Simulation summary

## antiperovskite La3AlC
r²SCAN results
La 5d partial density of states at the Fermi level per eV per La atom: 0.46
La 4f partial density of states at the Fermi level per eV per La atom: 0.089
Al 3p partial density of states at the Fermi level per eV per Al atom: 0.70
C 2p partial density of states at the Fermi level per eV per C atom: 0.57

## Hf3Nb2In3 (Immm)
r²SCAN results
Hf 5d partial density of states at the Fermi level per eV per Hf atom: 0.95
Nb 4d partial density of states at the Fermi level per eV per Nb atom: 0.99
In 5s partial density of states at the Fermi level per eV per In atom: 0.021
In 5p partial density of states at the Fermi level per eV per In atom: 0.14